AlAs2In2Sb [No. 8], (010) face, thickness t = 10.8 Å
functional: HSE12
ionization potential: 5.38 eV

FrCdP [P4/nmm], (101) surface, 8.0 Å film
functional: GGA-PBEsol
ionization potential: 3.50 eV

Cs2I6Po [No. 225], (111) face, thickness t = 13.5 Å
functional: BLYP+D3(BJ)
ionization potential: 5.22 eV

F8Fe2Mn [No. 121], (101) face, thickness t = 4.3 Å
functional: HSE
remark: not the ground state
ionization potential: 8.93 eV

YBiO3 [R-3], (10-11) surface, 9.8 Å film
functional: WC
ionization potential: 5.35 eV

HfO6Pb2Ru [No. 87], (100) face, thickness t = 5.6 Å
functional: r²SCAN
remark: doubtful: the run may have ended in a false, metastable or unconverged electronic or spin state
ionization potential: 4.77 eV

SrCaO4 [C2/m], (010) surface, 7.1 Å film
functional: vdW-DF3-opt1
ionization potential: 3.63 eV

SrAuP [Immm], (100) surface, 4.3 Å film
functional: GGA-PBEsol
ionization potential: 3.76 eV

Hf3Se4Te2 [No. 12], sheet, number of layers: 2
functional: r2SCAN+D3(BJ)
ionization potential: 5.19 eV

AsIn2Sb [No. 122], (110) face, thickness t = 8.9 Å
functional: LDA
ionization potential: 4.92 eV

AsNaSr [No. 216], (110) face, thickness t = 15.1 Å
functional: GGA-PBEsol
ionization potential: 3.62 eV

MgSnSr [No. 62], (001) face, thickness t = 4.4 Å
functional: PBEsol+D3(BJ)
ionization potential: 2.08 eV

orthorhombic MgN2Sn, (100) face, thickness t = 14.8 Å
functional: HSE
ionization potential: 5.31 eV

BiFrZn, (11-20) film, thickness ~9 Å, As replacing the outermost Bi atoms
functional: r²SCAN
ionization potential: 3.25 eV

Hf3Lu4O12 [No. 2], (100) face, thickness t = 12.0 Å
functional: HSE
ionization potential: 6.58 eV

Al4As4GaSb [No. 119], (100) face, thickness t = 6.1 Å
functional: r2SCAN+rVV10
ionization potential: 5.13 eV

MoSe2Te2W [No. 12], sheet, number of layers: 2
functional: rev-vdW-DF2
ionization potential: 4.41 eV

Bi2KO4Rb [No. 5], (100) face, thickness t = 16.3 Å
functional: HISS+SOC
ionization potential: 6.07 eV

KRhTe2 [No. 160], (11-20) face, thickness t = 6.1 Å
functional: r²SCAN
ionization potential: 3.52 eV

GaInTe3 [No. 5], (100) face, thickness t = 19.1 Å
functional: WC
remark: doubtful: the cell's symmetry or starting geometry may have kept it from a lower structure
ionization potential: 5.02 eV

MoSeTe3W, sheet
functional: HISS
remark: doubtful
ionization potential: 5.52 eV

tetragonal double perovskite AgAuCl6Cs2, (100) face, thickness t = 14.4 Å
functional: vdW-DF3-opt2
ionization potential: 6.51 eV

Ag2Cl6Hf, Zn_Ag in a sheet, substitution level 1/8
functional: BEEF-vdW
ionization potential: 4.62 eV

Al2S2Se [C2/m], sheet, 1 layer
functional: HISS
remark: doubtful
ionization potential: 6.71 eV